transition-state theory on optB88-vdW//r²SCAN+rVV10 run on a-SiO2 (4.1 OH/nm²), butylphosphonic acid adsorbed, 1.45 nm² periodic slab model (remark: not checked against measurements; one patch of a glass that a learned potential made; the slab has a lower form) finished: Arrhenius activation energy of molecular desorption (250 °C) = 1.65 eV, log10 of the rate constant of molecular desorption in s⁻¹ (150 °C) = 1.0, log10 of the rate constant of molecular desorption in s⁻¹ (250 °C) = 4.8, log10 of the rate constant of molecular desorption in s⁻¹ (350 °C) = 7.3, log10 of the rate constant of molecular desorption in s⁻¹ (450 °C) = 9.1
transition-state theory on optB88-vdW//r²SCAN+rVV10 run on amorphous HfO2 with 6.7 OH per nm², (cyclopentadienyl)tris(dimethylamido)hafnium adsorbed on a full inhibitor layer of iodoethane (bound by EtI → C2H5* + I*; 1.7 per nm²), 1.19 nm² cell (remark: not checked against measurements; one patch of a glass that a learned potential made; with estimated vibrations) finished: Arrhenius activation energy of molecular desorption (250 °C) = 1.16 eV, log10 of the rate constant of molecular desorption in s⁻¹ (150 °C) = 5.2, log10 of the rate constant of molecular desorption in s⁻¹ (250 °C) = 7.9, log10 of the rate constant of molecular desorption in s⁻¹ (350 °C) = 9.7
transition-state theory on optB88-vdW//r²SCAN+rVV10 run on a-Si3N4 slab terminated by NH2 (4.3 nm⁻²) and NH (4.3 nm⁻²), bis(ethylcyclopentadienyl)ruthenium adsorbed on a full inhibitor layer of butylamine (bound by BuNH2 → C4H11N*; 1.7 per nm²), less one molecule per cell,, 1.16 nm² periodic slab model (remark: not checked against measurements; one patch of a glass that a learned potential made; the slab has a lower form; with estimated vibrations) finished: Arrhenius activation energy of molecular desorption (250 °C) = 1.20 eV, log10 of the rate constant of molecular desorption in s⁻¹ (150 °C) = 3.9, log10 of the rate constant of molecular desorption in s⁻¹ (250 °C) = 6.7, log10 of the rate constant of molecular desorption in s⁻¹ (350 °C) = 8.5
transition-state theory on optB88-vdW//r²SCAN+rVV10 run on clean Mo(110) surface, Mo(CO)6 adsorbed on a full inhibitor layer of bis(dimethylamino)dimethylsilane (bound by SiMe2(NMe2)2 → SiC6H17N2* + ½ H2; 2.0 per nm²), 1.54 nm² periodic slab model (remark: not checked against measurements; with estimated vibrations) finished: Arrhenius activation energy of molecular desorption (250 °C) = 0.55 eV, log10 of the rate constant of molecular desorption in s⁻¹ (150 °C) = 9.9, log10 of the rate constant of molecular desorption in s⁻¹ (250 °C) = 11.1, log10 of the rate constant of molecular desorption in s⁻¹ (350 °C) = 12.0
transition-state theory on optB88-vdW//r²SCAN+rVV10 run on clean Ru(0001) surface, dicarbonyl(cyclopentadienyl)(ethyl)ruthenium adsorbed, 1.01 nm² periodic slab model (remark: not checked against measurements) finished: Arrhenius activation energy of molecular desorption (250 °C) = 2.52 eV, log10 of the rate constant of molecular desorption in s⁻¹ (150 °C) = -10.3, log10 of the rate constant of molecular desorption in s⁻¹ (250 °C) = -4.5, log10 of the rate constant of molecular desorption in s⁻¹ (350 °C) = -0.6, log10 of the rate constant of molecular desorption in s⁻¹ (450 °C) = 2.2
transition-state theory on rev-vdW-DF2//r²SCAN+rVV10 run on amorphous Al2O3 with 7.2 OH per nm², pyrrole adsorbed, 1.11 nm² cell (remark: not checked against measurements; includes a surface proton's move; one patch of a glass that a learned potential made; the slab has a lower form) finished: Arrhenius activation energy of molecular desorption (250 °C) = 0.78 eV, log10 of the rate constant of molecular desorption in s⁻¹ (150 °C) = 7.3, log10 of the rate constant of molecular desorption in s⁻¹ (250 °C) = 9.1, log10 of the rate constant of molecular desorption in s⁻¹ (350 °C) = 10.3, log10 of the rate constant of molecular desorption in s⁻¹ (450 °C) = 11.1
transition-state theory on optB88-vdW//r²SCAN+rVV10 run on clean W(110) surface, MoCl5 adsorbed on a full inhibitor layer of methanesulfonic acid (bound by MeSO3H → CH3SO3* + ½ H2; 6.1 per nm²), 1.48 nm² periodic slab model (remark: not checked against measurements; each molecule is taken to wait as the bound ion; the adsorbed precursor is ionized, so this holds only at about one per cell; with estimated vibrations) finished: Arrhenius activation energy of molecular desorption (400 °C) = 1.73 eV, log10 of the rate constant of molecular desorption in s⁻¹ (250 °C) = 0.2, log10 of the rate constant of molecular desorption in s⁻¹ (400 °C) = 3.9, log10 of the rate constant of molecular desorption in s⁻¹ (550 °C) = 6.3
transition-state theory on optB88-vdW//r²SCAN+rVV10 run on bare TiN(100) surface, RuO4 adsorbed on a full inhibitor layer of thiophene (bound by thiophene → C4H3S* + ½ H2; 3.9 per nm²), less one molecule per cell,, 1.78 nm² periodic slab model (remark: not checked against measurements; its electronic state is in doubt; with estimated vibrations) finished: Arrhenius activation energy of molecular desorption (250 °C) = 4.36 eV, log10 of the rate constant of molecular desorption in s⁻¹ (150 °C) = -34.2, log10 of the rate constant of molecular desorption in s⁻¹ (250 °C) = -24.3, log10 of the rate constant of molecular desorption in s⁻¹ (350 °C) = -17.5